Calculated properties

## gallium mononitride (GaN), Be_Ga-Mn_Ga pair, charge +1, spin 1, about Cs symmetry, nucleus: Ga with 4 N at 1.93 to 2.01 Å, 3.2 Å from the atom with the most spin, mean of 2 alike
r2SCAN on HSE06 geometries results
remark: the isotropic part lacks core polarization; in a test radical the isotropic part was over 25% off the all-electron value
isotropic ⁶⁹Ga hyperfine coupling a: 23.3 MHz
axial ⁶⁹Ga hyperfine coupling b (A∥ = a + 2b): 2.20 MHz